Compound; Space group; Case; Theory; Remark; Result; expt.
Bi3O6Sc; R-3; -; r2SCAN; -; "ρ 7.95 g/cm^3; ΔE vs. competing phases 59 meV per atom; cohesive energy per atom 4.66 eV/atom"; -
Rh3SbZn2; P-3m1; -; r2SCAN; -; volume 14.5 Å^3/atom; -
Ba24CrO36Sr11; Pm; -; r2SCAN0; the magnetic order is undecided; "maximum local moment m_max 3.11 μ_B; magnetization 0.03 T"; -
As7O24PrTi6; P1; -; r2SCAN; -; K0 83 GPa; -
Hf3NZr6; Cmc2_1; (130) face; r2SCAN; -; specific surface energy 1.80 J m-2; -
AuNi; P4/nmm; (001) face; r2SCAN; -; H2O adsorption energy (r2SCAN) -0.23 eV; -
CsPO3 (cesium metaphosphate); P2_1/c; -; r2SCAN+rVV10; -; "ρ 3.90 g/cm^3; ΔE vs. competing phases -80 meV per atom; cohesive energy per atom 5.06 eV/atom"; -
Ag3GeO4; P-43n; -; r2SCAN; -; magnetic moment 0.12 μ_B/atom; -
Nb2Ta5W5; C2/m; dilute solid solution of copper; r2SCAN; -; "ΔH_sol(Cu) 1.06 eV; solution enthalpy ΔH_sol of Cu at the solid solubility limit 1.09 eV; ΔV_rel(Cu) -3.0 Å³; heat of solution at saturation minus that from the element 0.03 eV"; -
rocksalt lanthanum monotelluride; -; -; r2SCAN; -; "ρ 6.46 g/cm^3; ΔE vs. competing phases -105 meV per atom; cohesive energy per atom 4.94 eV/atom; density of states at the Fermi energy 0.71 per eV per atom"; density 6.68 g/cm³ (cubic, theoretical density)
S4SeZn5; I-4; (120) face; r2SCAN; -; ionization potential 6.23 eV; -
LiPbI3 (lithium lead iodide); P2_1/m; -; r2SCAN+rVV10 (on a learned potential's structures, which DFT didn't relax again where its forces were small, with any size correction from that potential's own relaxations); here with no correction for the supercell's size; I vacancy migration barrier along the lowest-energy path 0.19 eV; -
Bi4Te3Se3; Cm; -; optB86b-vdW; -; "ρ 7.59 g/cm^3; ΔE vs. competing phases 1 meV per atom"; -
Nb4Ru; C2/m; (40-1) face; r2SCAN; -; specific surface energy 2.40 J m-2; -
CoNiAs2; P-3m1; -; r2SCAN; -; volume 13.8 Å^3/atom; -
As4Te4; P21/c; -; r2SCAN+rVV10; -; magnetic moment 0.00 μ_B/atom; -
BaUO4 (barium uranate); Pbcm; -; r2SCAN; -; magnetic moment 0.00 μ_B/atom; -
B18ClN18Zr36; Cm; without spin polarization; r2SCAN; -; volume 13.0 Å^3/atom; -
Br2CdCl2Tl2; I4/mmm; (110) face; r2SCAN+rVV10; -; specific surface energy 0.27 J m-2; -
Ga3LiMg5; P6_3/mcm; H at an interstitial site; r2SCAN; -; "binding energy of an extra hydrogen atom to the host lattice -0.10 eV; effective volume of one added hydrogen atom 16.2 Å³; change in total magnetization of the cell upon insertion of one H atom 0.00 μ_B"; -
CaCu4P2; R-3m; -; r2SCAN; -; K0 101 GPa; -
Ti10Ge3Si3; P-62m; -; r2SCAN; -; "ρ 5.17 g/cm^3; ΔE vs. competing phases 2 meV per atom; cohesive energy per atom 5.30 eV/atom; density of states at the Fermi energy 0.51 per eV per atom"; -
AgCu7; Fm-3m; compare: elements; LDA; -; "V0 (LDA) 11.61 Å^3/atom; energy of formation ΔEf (DFT-LDA) 0.062 eV/atom"; -
Ruddlesden-Popper Ba2ZrO4; I4/mmm; -; r2SCAN+rVV10; -; "shear modulus G 60 GPa; elastic modulus (E) 156 GPa"; -
C4Nb3Zr; Pm-3m; (100) face; r2SCAN; -; specific surface energy 1.53 J m-2; -
InKSe3Zn; Cmcm; -; r2SCAN; -; ΔHf -0.97 eV/atom; -
BiTe3Zr4; Pmmn; -; r2SCAN+rVV10; -; volume 25.7 Å^3/atom; -
CdCu2GeS2Te2; C2; -; HSE06 with spin-orbit coupling; -; "Eg,dir − Eg (HSE06+SOC) 0.00 eV; decrease in the HSE06 bandgap on including SOC 0.09 eV"; -
Hf3N4Sc; Pm-3m; Br at an interstitial site; r2SCAN; with one N atom pushed out of its site, with the framework broken; binding energy of an extra bromine atom to the host lattice -9.65 eV; -
Ag2GaInSe2Te2; C2; -; r2SCAN+rVV10; -; "hydrogenic donor binding energy 7.6 meV; donor Bohr radius 80.7 Å; total (electronic + ionic) dielectric constant ε0 for screening of a point charge 11.7"; -
Bi3InO6; R-3; -; a learned potential, harmonic, on a structure that the potential relaxed and DFT didn't; -; "lowest zone-center optical phonon frequency (MLIP, imaginary shown as negative) 48 1/cm; highest zone-centre mode wavenumber from an ML force field neglecting LO/TO splitting 638 1/cm; minimum phonon frequency over cell-doubling q-points with a machine-learned interatomic potential (negative values denote imaginary frequencies) -10 1/cm; maximum phonon frequency (machine-learning potential) 660 1/cm"; -
Pb2ZrTiO6 (PZT 50/50); P4mm; Zn at an interstitial site; r2SCAN; may include the filling of a band; "binding energy of an extra zinc atom to the host lattice -3.53 eV; voltage on addition of one Zn atom -1.77 V"; -